DFT results

first-order quasi-harmonic phonons in HSE06 (with r²SCAN's k-mesh correction) gives Ga$_4$SbSi$_3$P$_3$N$_{12}$ (space group P-43n, cubic) a HSE06 equilibrium volume at 300 K with phonon contributions of 12.71 Å^3/atom, a fraction of the positive expansion contribution compensated by NTE modes (mode Grüneisen parameter γ$_i$ < 0) at 300 K, calculated with HSE06 of 8 %, a HSE06 axial thermal expansivity along a at T = 300 K of 2.0 ×10⁻⁶ K⁻¹, a thermal expansion coefficient along the b axis at 300 K (HSE06) of 2.0 ×10⁻⁶ K⁻¹, a c-axis CTE (HSE06, 300 K) of 2.0 ×10⁻⁶ K⁻¹ and a lowest eigenvalue of the HSE06 thermal expansion tensor α$_{ij}$ at T = 300 K of 2.0 ×10⁻⁶ K⁻¹.
first-order quasi-harmonic phonons in HSE06 (with r²SCAN's k-mesh correction) predicts that Be$_6$SiO$_8$ (space group P-42m, tetragonal) has a HSE06 equilibrium volume at 300 K with phonon contributions of 7.64 Å^3/atom and a fraction of the positive expansion contribution compensated by NTE modes (mode Grüneisen parameter γ$_i$ < 0) at 300 K, calculated with HSE06 of 0.00 %.
first-order quasi-harmonic phonons in HSE06 (with r²SCAN's k-mesh correction) gives orthorhombic zinc silicon nitride (space group Pna2$_1$, orthorhombic) a HSE06 equilibrium volume at 300 K with phonon contributions of 10.39 Å^3/atom and a fraction of the positive expansion contribution compensated by NTE modes (mode Grüneisen parameter γ$_i$ < 0) at 300 K, calculated with HSE06 of 0.00 %.
first-order quasi-harmonic phonons in HSE06 (with r²SCAN's k-mesh correction) gives LaCoTeO$_6$ (space group P6$_3$22, hexagonal) a HSE06 equilibrium volume at 300 K with phonon contributions of 12.90 Å^3/atom and a fraction of the positive expansion contribution compensated by NTE modes (mode Grüneisen parameter γ$_i$ < 0) at 300 K, calculated with HSE06 of 3 %.
first-order quasi-harmonic phonons in HSE06 (with r²SCAN's k-mesh correction) gives La$_3$Ge$_6$N$_{11}$ (space group P4bm, tetragonal) a HSE06 equilibrium volume at 300 K with phonon contributions of 14.28 Å^3/atom and a fraction of the positive expansion contribution compensated by NTE modes (mode Grüneisen parameter γ$_i$ < 0) at 300 K, calculated with HSE06 of 4 %.
first-order quasi-harmonic phonons in HSE06 (with r²SCAN's k-mesh correction) gives ScGa$_3$S$_6$ (space group P-31c, trigonal) a HSE06 equilibrium volume at 300 K with phonon contributions of 29.84 Å^3/atom and a fraction of the positive expansion contribution compensated by NTE modes (mode Grüneisen parameter γ$_i$ < 0) at 300 K, calculated with HSE06 of 0.00 %.
first-order quasi-harmonic phonons in HSE06 (with r²SCAN's k-mesh correction) gives ZnP$_2$N$_4$ (space group R-3, rhombohedral) a HSE06 equilibrium volume at 300 K with phonon contributions of 10.65 Å^3/atom and a fraction of the positive expansion contribution compensated by NTE modes (mode Grüneisen parameter γ$_i$ < 0) at 300 K, calculated with HSE06 of 1 %.
first-order quasi-harmonic phonons in HSE06 (with r²SCAN's k-mesh correction) gives Mg$_4$P$_6$N$_{12}$Te (space group R3m, rhombohedral) a HSE06 equilibrium volume at 300 K with phonon contributions of 13.23 Å^3/atom and a fraction of the positive expansion contribution compensated by NTE modes (mode Grüneisen parameter γ$_i$ < 0) at 300 K, calculated with HSE06 of 13 %.
first-order quasi-harmonic phonons in HSE06 (with r²SCAN's k-mesh correction) predicts that Mg$_4$V$_6$N$_{12}$Te (space group I-43m, cubic) has a HSE06 equilibrium volume at 300 K with phonon contributions of 15.50 Å^3/atom and a fraction of the positive expansion contribution compensated by NTE modes (mode Grüneisen parameter γ$_i$ < 0) at 300 K, calculated with HSE06 of 20 %.